Computed values

Within r2SCAN ΔSCF on r2SCAN+rVV10 geometries, a surface Co atom (bonded to 9 Co, and to C of the adsorbate; 0.1 Å above the adsorbate-free surface's top heavy atom; one of 2 alike) beside the adsorbed product of the step Co(C5H5)(CO)* → Co(C5H5)* + CO* (earlier: CoCp(CO)2 dissociates at its bond to CO) on bare Co(0001) (coverage 1.19 per nm²) (remark: its lab check passed, but had no case like this; the product may have lower forms; about the mean of a spin-split line) is found to have a ΔEB(Co 2p3/2) relative to the substrate line of 0.36 eV, a Co 2p3/2 core-level shift excluding final-state screening, relative to the same line of the substrate of 0.01 eV and a relaxation contribution to the Co 2p3/2 chemical shift with respect to the substrate peak of 0.35 eV.